crystal & space group & case & functional & remark & result \\
\hline
the gas-phase ligand exchange Sn(CH3)4 + BH3 → SnH(CH3)3 + BH2CH3 & - & - & ωB97X-D3(BJ) & - & activation entropy at 298 K and 1 bar (from separated reactants, singlet path) -132.9 J/(mol K); zero-point contribution to the activation enthalpy (from separated reactants, singlet path) 12.9 kJ/mol \\
one H atom on free-standing monolayer 1H-WSe2 with two Se vacancies, one in each face and as close as they can be & - & where it lands & RPBE-D3(0) on r2SCAN+rVV10 geometries & - & net spin moment 1 μB \\
Hf(CH₃O)(CH₃)* → Hf(CH₃O)* + CH₃* on Hf/N-terminated HfN(100) & - & - & harmonic transition-state theory on r2SCAN+rVV10//rev-vdW-DF2 & the same calculation in rev-vdW-DF2 missed its lab check on barriers & log10 of the forward rate constant in s⁻¹ (200 °C) -3.6; log10 of the forward rate constant in s⁻¹ (300 °C) -0.7; log10 of the forward rate constant in s⁻¹ (400 °C) 1.4; log10 of the backward rate constant in s⁻¹ (300 °C, per site at unit coverages) 6.3 \\
C-type yttria & - & nearest-neighbor Oᵢ–Zr_Y pair, q = -1, 6-fold coordinated Y site, host Y–O bond lengths 2.25–2.33 Å & r2SCAN meta-GGA & - & Bader charge of O (one atom 1.0 Å from the defect's centre) -1.36 e; Bader charge of O (mean over 3 atoms 2.1 Å from the defect's centre) -1.42 e; Bader charge of O (one atom 2.8 Å from the defect's centre) -1.45 e; Bader charge of Y (mean over 3 atoms 2.8 Å from the defect's centre) 2.22 e; Bader charge of O (one atom 3.0 Å from the defect's centre) -1.45 e; Bader charge of O (one atom 3.3 Å from the defect's centre) -1.45 e \\
a-InGaZnO₄ & - & In atom (with a share of the trapped electrons; neighbours O at 2.08, 2.17 and 2.26 Å; nearest metal Ga at 2.64 Å; 1.57 Å from the defect) at an O vacancy with one H 2.2 Å away (charge -1; as H on metal; the missing O was bonded to 1 In, 1 Ga and 1 Zn; the metals nearest to the vacant site are In at 1.6 Å, Ga at 1.7 Å, Zn at 2.5 Å, Zn at 2.7 Å and Ga at 3.7 Å) & HSE06 on r2SCAN geometries & such values missed their lab check, which had only other elements; a learned potential made the glass; metals trap two of the electrons, and in HSE06 such forms are almost never as stable as charge +1 & quadrupole coupling C_Q of ¹¹⁵In 383 MHz; field-gradient asymmetry η 0.78 \\
β-gallium(III) oxide & C2/m & nearest-neighbor Liᵢ–C_O pair, charge 0, spin 1/2, on the O site with 4 Ga at a mean 2.01 Å, about C1 symmetry, nucleus: Ga with 3 O at 1.82 to 1.94 Å, 1 C at 1.92 Å and 1 Li at 2.33 Å, 1.92 Å from the atom with the most spin & HSE06 hybrid DFT & this charge is never the stable one; the sign means little, as η is near 1 & quadrupole coupling eQVzz/h of ⁶⁹Ga 38.8 MHz; field-gradient asymmetry η 0.90 \\
amorphous mixed oxide of indium, gallium and zinc in the atomic proportions 2:3:1 & - & O atom (bonded to 2 Ga and 1 Zn; to 3 Ga and 1 Zn without the defect; 3.29 Å from the defect) at interstitial H (charge -1; as H on metal; nearest metals Zn at 1.6 Å, Ga at 1.7 Å, Ga at 3.2 Å, Ga at 3.5 Å and Zn at 3.6 Å) & LAK on r2SCAN geometries & such values missed their lab check; a learned potential made the glass; usually not the lowest form at this charge; the sign means little, as η is near 1 & quadrupole coupling C_Q of ¹⁷O 3.54 MHz \\
Sb_Ru in a-Ru₅₀Zr₅₀ & - & average over sites & PBEsol on r2SCAN geometries & not checked against measurements; a learned potential made the glass; sites were chosen for an easy hop of the host's atom & barrier to hop into a neighbouring Ru vacancy 0.93 eV \\
low-k organosilicate glass (SiCOH) with a 1:1 CH3:Si ratio (Si₂₂C₂₂O₃₃H₆₆ supercell) & - & reaction Si-CH3 + CH3OH → Si-OCH3 + CH4 of one molecule with one Si-CH3 bond, at one 1.84 Å Si–C linkage selected for a low-energy saddle point, target Si bonded to 3 O and 1 C, leaving C to 3 H and 1 Si, with Si–C–X angles of 111°, 111° and 112° & transition-state theory on r2SCAN+rVV10 & not checked against measurements; the glass is a bond-switching model; no tunnelling or back reaction & log10 of the prefactor in s⁻¹ (including the zero-point term, 900 °C) 12.3 \\
hafnium diboride (HfB₂) & P6/mmm & Mo_Hf & optB86b-vdW on r2SCAN geometries & not checked against measurements; may not be converged with the cell's size & solution energy (against bulk Mo and bulk Hf) 2.40 eV \\
OH-terminated amorphous Ta₂O₅ (4.7 OH/nm²) & - & reaction O-H* + O-Zr(NMe2)3* → (O)2Zr(NMe2)2* + HNMe2 (later ligand exchange; following O-H* + Zr(NMe2)4 → O-Zr(NMe2)3* + HNMe2; the grafted Zr is bonded to two O and one OH of the surface), 1.27 nm² surface cell & r2SCAN+rVV10 & one patch of a glass that a learned potential made; the proton has already passed before the step; the saddle may be that of another motion; the starting fragment isn't quite the equation's & Zr-N distance at the transition state (a bond that the reaction breaks) 3.59 Å; lower bound on the transition state's imaginary frequency 61 cm-1 \\
W_6 on clean C54 TiSi₂(001) & - & lowest total energy among the structures sampled, no cluster-surface reaction & r2SCAN+rVV10 & this method missed its lab check; rests on an intact structure that is metastable against reacting with the surface; the thin slab distorts; the surface is metastable, as it has a lower form & binding energy per atom against isolated adatoms (positive if bound) 1.43 eV; energy to detach one atom as an isolated adatom 1.46 eV; energy per atom relative to the bulk metal 1.84 eV; binding energy per atom against free atoms (positive if bound) 6.51 eV; energy to split into adsorbed clusters of 4 and 2 atoms 1.70 eV; energy to split into adsorbed clusters of 3 and 3 atoms 2.16 eV \\
gas-phase dissociation GaBr3(NHMe2) → GaBr3 + HNMe2 & - & - & CCSD(T)//ωB97X-D3(BJ) & not checked against measurements & bond dissociation energy at 0 K 1.62 eV \\
alpha-cristobalite SiO₂ (101) surface carrying 4.9 × 10¹⁴ single silanols/cm² & - & band of the O-H stretch of hydrogen-bonded OH bonded to Si (one mode per cell) at the reacting site after the step O-Ru(C5H5)* + H2O → O-Ru(OH)* + CpH (earlier: RuCp2 binds at O-H and loses Cp as CpH), cell area 1.6 nm² & DFT (PBEsol) & the product may have lower forms & mean length of the stretching bonds 1.001 Å \\
clean Rh(111) & - & surface Rh atom (bonded to H and 9 Rh; level with the adsorbate-free surface's top heavy atom; one of 2 alike) beside the adsorbed product of the step NMe2* → MeN=CH2* + H* (earlier: NMe2 is adsorbed alone), θ = 1.01 nm⁻² & PBEsol ΔSCF on r2SCAN+rVV10 geometries & its lab check passed, but had no case like this; the product may have lower forms & core-level Rh 3d5/2 binding energy (from the Fermi level, calibrated to one measured line) 306.80 eV; core-level Rh 3d5/2 binding-energy shift (relative to the substrate's own line) -0.42 eV \\
diamond cubic Si & Fd-3m & Au on Si's site next to interstitial Na, charge +1, spin 1/2, about Cs symmetry, nucleus: Si with 4 Si at 2.35 to 2.36 Å, 3.77 Å from the atom with the most spin, mean of 2 alike & HSE06 hybrid DFT & the ground state is unsure; the isotropic part lacks core polarization & principal ²⁹Si hyperfine value (smallest in size) -10.7 MHz; principal ²⁹Si hyperfine value (middle in size) -11.3 MHz; principal ²⁹Si hyperfine value (largest in size) -24.9 MHz \\